PBEsol + dilute-defect thermodynamics with r2SCAN vibrations gives interstitial Al in Al2Ca (space group Fd-3m) (in an open site, not as a dumbbell, lowest such form found) (remark: not checked against measurements) a base-10 logarithm of the equilibrium number of defects per lattice site at 400 °C in the stoichiometric compound of -18.0, a log₁₀ of the thermal-equilibrium defect concentration per lattice site at 400 °C for an 0.2 at.% Al excess of -15.9 and a log₁₀ of the thermal-equilibrium defect concentration per lattice site at 400 °C for an 0.2 at.% Ca excess of -20.4.